Computed values

At the RPBE//rev-vdW-DF2 level, the dissociation step *cyclo[CH(SiH2)CHCHCHCH] → *C5H5 + *SiH2 on MoSi2(10-11) (hexagonal, Si-terminated) (remark: no saddle was found on the path) shows an energy barrier of the proposed pathway from the adsorbed reactant of 0.71 eV.
According to ωB97M-V with measured sublimation enthalpies and rev-vdW-DF2's formation energy of the solid, the reaction 2 [Al(N(CH3)2)3]2(g) + TiCl4(g) → TiAl2(s) + 2 Al(N(CH3)2)Cl2(g) + 10 CH3NCH2(g) + 5 H2(g) (remark: this method missed its lab check) has a ΔH(298 K) of reaction of 16.20 eV.
According to DD-PBE0 on HSE06 geometries, a defect pair of Ga replacing Zn and a vacancy on the Zn sublattice in B4 ZnO (charge 0, spin 1/2, about C1 symmetry, nucleus: Zn with 4 O at 1.92 to 2.01 Å, 2.01 Å from the atom with the most spin) has a zinc-67 nuclear quadrupole coupling constant (NQCC) of 16.7 MHz and a Voronoi atomic spin population ρ of 0.009 electrons.
According to PBEsol on HSE06 geometries, the model's 51 O atoms bonded to two Si in the amorphous SiO2 in a stack of (001)Ge/SiO2 structure (remark: atoms' shifts narrowly missed their lab check; one small model of the interface) has a mean initial-state O 1s binding energy shift relative to the average in the amorphous SiO2 interior of -0.01 eV, a min. initial-state O 1s CLS (vs. a-SiO2 interior average) of -0.36 eV and a highest initial-state O 1s binding energy shift with respect to the average inside the a-SiO2 of 0.24 eV.
According to harmonic transition-state theory on r2SCAN+rVV10//rev-vdW-DF2, the reaction Mo(NH3)(CO)2* → Mo(NH3)(CO)* + CO* on Mo/N-terminated β-Mo2N(001) (remark: the same calculation in rev-vdW-DF2 missed its lab check on barriers; no saddle, as the path falls straight to the products) has a 300 °C reverse rate constant per site at unit coverages, log10(k/s⁻¹) of 11.8.
According to HSE06 on r2SCAN geometries, an O atom (neighbours Zn at 2.09 Å (which has 3 O), In at 2.10 Å (6 O), In at 2.25 Å (5 O), In at 2.33 Å (6 O); 2.57 Å from the defect) at an O vacancy (charge 0; the missing O was bonded to 1 In, 1 Ga and 2 Zn; nearest metals Zn at 1.5 Å, Ga at 2.0 Å, Zn at 2.3 Å, In at 2.9 Å and Ga at 3.3 Å) in InGaZnO4 in the amorphous phase (remark: such values missed their lab check; a learned potential made the glass) has a C_Q(¹⁷O) of 2.45 MHz and an electric field gradient asymmetry parameter of 0.16.
At the rev-vdW-DF2//r2SCAN+rVV10 level, the etch step (*Si)SiF3 + H(g) → *Si• + SiHF3(g) (H• breaking the last Si-Si back bond) on Si(111) with one H bonded to every outermost Si atom (1.15 nm² cell) (remark: not checked against measurements) shows an energy of the separated products relative to the separated reactants of -1.12 eV, an energy of the adsorbed products relative to the separated reactants, before desorption of -1.32 eV and a product desorption energy of 0.20 eV.
At the RPBE//rev-vdW-DF2 level, the reaction Ta(NH2)(HI)* → Ta(NH2)* + HI* on N-terminated ε-TaN(10-11) (remark: this method puts whole depositions too far uphill) shows a reaction energy for separately adsorbed reactants and products of -0.08 eV.
According to PBE0-D3(BJ)//ωB97X-D3(BJ), gas-phase Rh(C2H4)2 fragmentation yielding Rh(C2H4) and C2H4 (remark: not checked against measurements) has a bond dissociation energy at 0 K of 1.52 eV.
According to HISS, interstitial O in amorphous In-Ga-Zn-O with an In:Ga:Zn atomic ratio of 3:1:2 (at a site where it rests at charge 0 as a peroxide ion, with O bonded to In at 2.12 Å, In at 2.20 Å, and O bonded to Zn at 2.03 Å, In at 2.19 Å, In at 2.27 Å, Fermi level at the conduction band minimum, against ½O2) (remark: a learned potential made the glass; not checked against measurements, and a related check on crystals missed; a single hole may be bound too weakly; one site in one model) has an E_f (q = -1) of -0.03 eV.
According to PBE0-D3(BJ)//ωB97X-D3(BJ), the gas-phase dissociative ionization e⁻ + Hf(SiCl3)Cl3 → HfCl3 + SiCl3⁺ + 2 e⁻ (remark: not checked against measurements) has a thermochemical threshold E_th(0 K) of 10.67 eV.
At the ωB97M-V//ωB97X-D3(BJ) level, the NbCl4⁺ + F + 2e⁻ channel in electron ionization of gaseous NbFCl4 (remark: not checked against measurements) shows a thermochemical threshold E_th(0 K) of 12.34 eV.
At the detailed balance with unit sticking on r2SCAN+rVV10//rev-vdW-DF2 level, adsorbed AlH(CH3)2 on the Al-terminated γ-TiAl(110) surface (remark: the same calculation in rev-vdW-DF2 missed its lab check on binding energies; the slab's lower magnetic state isn't used) shows a log10 k_des (s⁻¹) at 200 °C of -0.8, a log10 k_des (s⁻¹) at 300 °C of 2.4 and a log10 k_des (s⁻¹) at 400 °C of 4.6.
According to HSE06 (partly with r2SCAN force constants) + T-matrix and Boltzmann transport, a vacant In lattice site in cubic In2O3 (S6-symmetric In site, charge -3, no free-carrier scattering, 1e20 defects/cm³) (remark: the same calculation in r2SCAN missed its lab check on dopants that give free carriers; the defect's scattering is probably a little low; a lower structure may have been missed; this charge state may not be the stable one) has a suppression of the phonon thermal conductivity at 300 K of 29 % and a defect contribution to the thermal resistivity at 300 K of 31 m K/kW.
According to r2SCAN ΔSCF on HSE06 geometries, a Hf atom (bonded to 7 O at 2.04 to 2.21 Å; 3.4 Å from the defect's centre; 4.1 Å into the monoclinic HfO2 from the interface) at interstitial H (charge +1; 4.8 Å into the monoclinic HfO2 from the interface) in a stack of monoclinic HfO2(001) on amorphous SiO2 (remark: atoms' shifts narrowly missed their lab check; one small model of the interface; the frozen core made Hf's shifts 21% too large in test molecules) has a Hf 4f chemical shift relative to the same atom in the absence of the defect of 0.21 eV.
At the ωB97M-V/SMD//B3LYP-D4 level, the transition state in the aqueous cleavage of the Si-O bond of Si(CH3)3-OSi(OH)3 (a cluster model of a silylated oxide or low-k film) by two HF (3 further explicit waters, etchant at 1 mol/L, its parts already together, direct path with no adduct; at this point: Si-F forms, Si-O breaks and 5 H transfers) shows a bond order (Wiberg) of the Si–O linkage to the departing fragment of 0.32, a q_IAO(central Si) of 1.55 e, a q_IAO(leaving O) of -0.95 e and a Wiberg bond order of the Si–F bond being formed of 0.38.
According to scalar-relativistic LDA, the Tl + Tl system (two neutral atoms in free space) (lowest electronic state found, relative to the separate atoms) (remark: not checked against measurements) has an interaction energy ΔE_int at 1 Å of 410.8 eV and an interaction energy ΔE_int at 1.1 Å of 264.4 eV.
At the B2GP-PLYP-D3(BJ)//ωB97X-D3(BJ) level, the gas-phase dissociation Te(iPr) → Te + iPr (remark: not checked against measurements; a structure keeps a stray imaginary mode) shows a bond dissociation energy at 0 K of 2.05 eV.
At the r2SCAN + SOC level, cubic Au3Cd (Pm-3m, #221) (remark: not checked against measurements) shows a Fermi surface area (both spin channels included) of 33.8 Å⁻², an average Fermi velocity of 12.8 ×10⁵ m/s and a N(E_F) of 0.300 states/(eV atom).
According to rev-vdW-DF2 on r2SCAN+rVV10 geometries, the reaction Zr-O + H2O → Zr-OH + H-O of one molecule with one Zr-O bond in ZrSiO4 glass (at one 2.12 Å bond picked as typical, with the attacked Zr bonded to 7 O, and the leaving O to 3 Zr at angles of 109° and 132° to the bond) (remark: barely checked against measurements; a learned potential made the glass; other bonds change too; probably about 0.2 eV too low, to judge by coupled cluster on molecules; the search is unsure in glasses with a metal; the attacked bond doesn't fully break; includes a lasting rearrangement of the glass) has a transition-state energy relative to the gas-phase molecule and pristine glass of 1.05 eV.
According to r2SCAN-D4//ωB97X-D3(BJ), the reaction TeO2(OH)(g) + e⁻ → TeO2⁺(g) + OH⁻(g) + e⁻ (remark: not checked against measurements) has a thermochemical threshold E_th(0 K) of 10.65 eV.
According to B2GP-PLYP-D3(BJ)//ωB97X-D3(BJ), the gas-phase dissociative electron attachment e⁻ + Hguan → guan⁻ + H (parent molecule: N,N'-diisopropyl-N'',N''-dimethylguanidine, guan: the neutral radical of the N,N'-diisopropyl-2-dimethylamidoguanidinato ligand) (remark: not checked against measurements) has a thermochemical threshold E_th(0 K) of 2.06 eV.
At the r2SCAN+rVV10 level, the reaction N-H* + Hf(NEtMe)4 → N-Hf(NEtMe)3* + HNEtMe (Hf(NEtMe)4 = tetrakis(ethylmethylamido)hafnium) at a full inhibitor layer of acetic acid (bound by AcOH + NH2* → C2H3O2* + NH3; 4.3 per nm²) on a-Si3N4 with an areal density of 4.3 per nm² for NH2 and 4.3 per nm² for NH (1.16 nm² cell) (remark: one patch of a glass that a learned potential made; the slab has a lower form) shows a partial charge of the reacting H atom at the transition state from Bader analysis of 0.46 e and a partial charge of the reacting Hf atom at the transition state from Bader analysis of 2.40 e.
At the HSE06 level, near-interface Al_Ga plus F in an a-Al2O3/a-InGaZnO4 stack (0.4 Å into the amorphous InGaZnO4 from interface 1) (remark: one site in one model; this method missed its lab check) shows an isotropic 17O hyperfine parameter at the most spin-polarized atom in charge state +2 of -49.4 MHz.